HSE06 predicts that substitutional Ni on the Pt site (site 1 of 3) in monoclinic Pt<sub>3</sub>Si (on 1 of 24 sublattice sites) has a substitution energy of 0.4 eV.
mBEEF predicts that substitutional Cl on the S site in zirconium monosulfide (ZrS) (P4/nmm, tetragonal) (on 1 of 16 sublattice sites) has a density of states within about 0.4 eV of the Fermi level of 0.549 states/eV per atom.
PET-OMAD-S (machine-learned potential) predicts that the InPd<sub>2</sub>Y<sub>2</sub>(100) surface (P4/mbm, tetragonal) (film 7.7 angstroms in thickness) has a surface energy of 1.3 J/m2.
HISS gives the Cu<sub>2</sub>MgGeSe<sub>4</sub>(100) surface (I-42m, tetragonal) (film 8.6 angstroms in thickness) (remark: doubtful: it includes the strain energy of another functional's geometry) a surface energy of 0.9 J/m2.